Q: What does PBEsol ΔSCF on r2SCAN+rVV10 geometries give for a surface Y atom (bonded to 5 O, and to O of the adsorbate; 0.8 Å below the adsorbate-free surface's top heavy atom) beside reacted acetylacetone (enol) (split into C5H7O2 (on Y) and H (on O)) on bare (111) slab of bixbyite-phase Y$_{2}$O$_{3}$ (surface coverage 0.52 nm⁻²) (remark: its lab check passed, but had no case like this; its calibration, in a metal, may not carry over; other products may be lower; less sure for a transition metal in a compound)?
A: The Y 3d5/2 binding energy (referenced to the vacuum level of the adsorbate-free surface, calibrated to one measured line) is 161.00 eV.

Q: What does HSE06 ΔSCF on r2SCAN+rVV10 geometries give for a Y atom (in C10H10O3Y; bonded to 8 C, and to 2 O of the surface) of the adsorbed product of the step O-Y(C5H5)2* + O3 → O-Y(C5H5)(C5H5O3)* (earlier: YCp3 binds at O-H and loses Cp as CpH) on α-cristobalite SiO2(101) with 4.9 single silanols per nm² (coverage 0.61 per nm²) (remark: its lab check passed, but had no case like this; its calibration, in a metal, may not carry over; the product may have lower forms; less sure for a transition metal in a compound)?
A: The Y 3d5/2 binding energy (referenced to the vacuum level of the adsorbate-free surface, calibrated to one measured line) is 162.57 eV.